Relaxed structures from a DFT study of the reaction O-H* + O-SiH2(NEt2)* → (O)2SiH2* + HNEt2 (later ligand exchange; following O-H* + SiH2(NEt2)2 → O-SiH2(NEt2)* + HNEt2; the grafted Si is bonded to one O of the surface) on hydroxylated monoclinic HfO2(-111), with 2.3 terminal OH and 2.3 bridging OH per nm²

They can include metastable forms, forms that only their symmetry keeps from distorting, and reference structures, such as a clean host or a free molecule. Many lattices were held, and may come from another functional. Learned potentials proposed many of the starting structures, and made any amorphous part.

A slab (12 H, 36 Hf, 78 O and 1 Si atoms), relaxed in r2SCAN+rVV10 with the first 45 atoms held:
127
Lattice="11.8704 0 0 -4.9449 11.0328 0 0 0 27.5" pbc="T T F"
H 5.751 0.775 6.004
H 0.148 4.439 6
H 6.411 8.122 6.001
O 6.536 0.742 6.556
O 0.933 4.409 6.553
O 7.196 8.091 6.554
H 7.313 2.317 6.789
H 1.708 5.995 6.787
H -3.897 9.674 6.787
O 7.827 3.063 7.194
O 2.221 6.74 7.193
O -3.384 10.418 7.194
O 10.59 0.437 7.717
O 4.985 4.115 7.717
O -0.62 7.793 7.717
O 4.18 0.523 7.891
O -1.425 4.201 7.891
O 4.84 7.878 7.891
O 1.743 1.992 8.309
Hf 9.5 2.307 8.263
O 8.008 5.67 8.308
Hf 3.895 5.984 8.263
O 2.403 9.348 8.307
Hf -1.71 9.662 8.263
Hf 6.26 0.164 8.485
O 8.253 0.694 8.528
Hf 3.756 2.563 8.468
Hf 0.655 3.841 8.484
O 2.648 4.372 8.528
Hf -1.849 6.241 8.467
Hf 6.92 7.519 8.484
O -2.957 8.05 8.527
Hf 4.416 9.918 8.467
Hf 0.508 0.409 8.787
Hf 6.774 4.087 8.787
Hf 1.168 7.764 8.787
O 5.817 2.116 9.188
O 0.213 5.793 9.187
O 6.478 9.47 9.187
O -0.556 2.245 9.378
O 5.71 5.923 9.378
O 0.104 9.6 9.378
O 8.502 3.201 9.728
O 2.897 6.879 9.728
O -2.708 10.556 9.728
O 3.699 2.769 10.435
O -1.907 6.443 10.435
O 4.36 10.117 10.435
O 6.61 0.15 10.781
O 1.005 3.828 10.784
O 7.271 7.507 10.788
O 0.208 0.296 10.939
O 6.471 3.977 10.937
O 0.865 7.653 10.937
Hf 5.489 1.98 11.293
Hf -0.116 5.656 11.295
Hf 6.152 9.333 11.295
Hf -0.268 2.278 11.544
Hf 0.391 9.634 11.54
O 4.221 0.415 11.61
O -1.38 4.089 11.621
Hf 5.995 5.957 11.551
O 4.886 7.768 11.622
O 9.623 1.683 11.67
Hf 8.51 3.492 11.748
O 4.018 5.361 11.677
O -1.588 9.041 11.678
Hf 2.905 7.171 11.75
Hf -2.701 10.852 11.754
Hf 8.358 0.118 11.98
Hf 2.753 3.795 11.986
Hf -2.85 7.474 11.987
O 8.031 5.473 12.348
O 2.428 9.148 12.349
O 1.767 1.8 12.352
O 7.236 1.951 12.498
O 1.632 5.628 12.503
O -3.974 9.304 12.517
O 4.548 3.011 12.842
O -1.059 6.685 12.842
O 5.212 10.37 12.838
O -0.282 2.52 13.577
O 5.981 6.206 13.589
O 0.389 9.912 13.563
O 8.798 3.525 13.914
O 3.197 7.199 13.921
O -2.422 10.894 13.92
O 2.425 3.656 14.084
O -3.188 7.324 14.081
O 3.082 11.018 14.07
Hf 1.463 1.68 14.513
Hf 7.74 5.35 14.492
Hf 2.115 9.045 14.501
O 5.589 1.397 14.728
O -0.016 5.065 14.725
O 6.239 8.736 14.731
Hf 7.585 1.926 14.794
Hf 4.491 3.209 14.808
Hf 1.975 5.602 14.799
Hf -1.119 6.89 14.809
Hf -3.617 9.277 14.799
Hf 5.145 10.567 14.801
O 0.241 0.079 15.021
Hf -1.263 3.467 15.035
O 6.506 3.767 15.001
Hf 4.973 7.146 15.042
O 0.899 7.446 14.99
Hf -0.607 10.827 15.03
O -1.534 8.924 15.327
O 9.656 1.568 15.396
O 4.048 5.251 15.418
O 3.903 9.033 15.546
O 3.262 1.664 15.569
O -2.344 5.33 15.569
O 0.411 2.715 16.094
O 6.734 6.37 16.082
O 1.069 10.074 16.084
H 0.926 3.47 16.495
H 1.587 10.826 16.488
O 7.296 1.322 16.718
O 1.679 5.004 16.722
O -3.828 8.663 16.724
Si 7.059 7.51 17.238
H 8.082 1.274 17.27
H 2.459 4.967 17.283
H 5.651 8.029 17.45
H 7.535 6.868 18.479

A slab (12 H, 36 Hf, 78 O and 1 Si atoms), relaxed in r2SCAN+rVV10 with the first 45 atoms held:
127
Lattice="11.8704 0 0 -4.9449 11.0328 0 0 0 27.5" pbc="T T F"
H 5.751 0.775 6.004
H 0.148 4.439 6
H 6.411 8.122 6.001
O 6.536 0.742 6.556
O 0.933 4.409 6.553
O 7.196 8.091 6.554
H 7.313 2.317 6.789
H 1.708 5.995 6.787
H -3.897 9.674 6.787
O 7.827 3.063 7.194
O 2.221 6.74 7.193
O -3.384 10.418 7.194
O 10.59 0.437 7.717
O 4.985 4.115 7.717
O -0.62 7.793 7.717
O 4.18 0.523 7.891
O -1.425 4.201 7.891
O 4.84 7.878 7.891
O 1.743 1.992 8.309
Hf 9.5 2.307 8.263
O 8.008 5.67 8.308
Hf 3.895 5.984 8.263
O 2.403 9.348 8.307
Hf -1.71 9.662 8.263
Hf 6.26 0.164 8.485
O 8.253 0.694 8.528
Hf 3.756 2.563 8.468
Hf 0.655 3.841 8.484
O 2.648 4.372 8.528
Hf -1.849 6.241 8.467
Hf 6.92 7.519 8.484
O -2.957 8.05 8.527
Hf 4.416 9.918 8.467
Hf 0.508 0.409 8.787
Hf 6.774 4.087 8.787
Hf 1.168 7.764 8.787
O 5.817 2.115 9.188
O 0.213 5.793 9.187
O 6.478 9.47 9.187
O -0.555 2.245 9.378
O 5.71 5.923 9.378
O 0.105 9.6 9.378
O 8.502 3.201 9.728
O 2.897 6.879 9.728
O -2.708 10.556 9.728
O 3.714 2.782 10.441
O -1.899 6.455 10.424
O 4.352 10.131 10.432
O 6.619 0.175 10.796
O 1.02 3.807 10.795
O 7.27 7.523 10.772
O 0.21 0.304 10.948
O 6.47 3.975 10.947
O 0.86 7.652 10.937
Hf 5.497 1.987 11.293
Hf -0.096 5.638 11.272
Hf 6.142 9.338 11.273
Hf 5.987 5.969 11.534
Hf 0.401 9.641 11.544
O 4.221 0.418 11.569
Hf -0.284 2.277 11.599
O -1.379 4.085 11.55
O 4.871 7.767 11.582
O 9.608 1.679 11.695
Hf 8.524 3.513 11.732
O 4.025 5.348 11.716
O -1.575 9.042 11.706
Hf 2.893 7.185 11.775
Hf -2.686 10.862 11.765
Hf 8.346 0.104 12.009
Hf 2.754 3.785 11.994
Hf -2.844 7.481 11.956
O 8.034 5.512 12.318
O 1.775 1.786 12.386
O 2.398 9.156 12.358
O 1.621 5.617 12.503
O -3.986 9.317 12.498
O 7.24 1.973 12.567
O -1.062 6.637 12.805
O 5.177 10.316 12.826
O 4.539 2.921 12.88
O -0.283 2.57 13.619
O 6.011 6.287 13.558
O 0.369 10.013 13.569
O 8.879 3.608 13.831
O 3.199 7.167 13.92
O -2.38 10.841 13.977
O 2.438 3.673 14.09
O -3.113 7.401 14.068
O 3.043 11.02 14.106
Hf 1.45 1.697 14.524
Hf 7.761 5.417 14.452
Hf 2.059 9.107 14.616
Hf 7.71 2.058 14.735
O 6.26 8.73 14.745
Hf -3.698 9.332 14.714
Hf 4.508 3.26 14.827
O 6.514 3.862 14.822
O -0.035 5.025 14.782
Hf 1.976 5.59 14.8
Hf -1.06 6.8 14.753
Hf 5.112 10.52 14.78
O 0.213 0.094 14.96
Hf 4.97 7.138 15.029
O 0.888 7.414 14.953
O 5.75 1.525 15.103
Hf -0.437 10.933 15.124
O 9.707 1.449 15.165
Hf -1.367 3.442 15.196
O 4.072 5.25 15.436
O 3.29 1.705 15.551
O -2.351 5.419 15.567
O -1.488 8.884 15.612
O 3.922 8.974 15.579
O 1.03 10.006 16.048
O 0.403 2.688 16.135
O 6.698 6.381 16.095
O 8.621 3.066 16.437
H 0.919 3.439 16.533
H 7.206 7.093 16.53
O 1.705 5.021 16.734
O -3.709 8.875 16.753
H 8.197 3.824 16.857
Si -2.146 8.852 17.15
H 2.491 4.998 17.287
H -1.687 10.089 17.842
H -1.7 7.631 17.867
